Mo(NH₃)(CO)₆* → Mo(CO)₆* + NH₃* on the Mo/N-terminated β-Mo₂N(001) surface
functional: harmonic transition-state theory on r²SCAN+rVV10//rev-vdW-DF2
remark: the same calculation in rev-vdW-DF2 missed its lab check on barriers; only an estimate, as no saddle converged
log10 of the forward rate constant in s⁻¹ at 200 °C: 8.7
log10 of the forward rate constant in s⁻¹ at 300 °C: 9.9
log10 of the forward rate constant in s⁻¹ at 400 °C: 10.7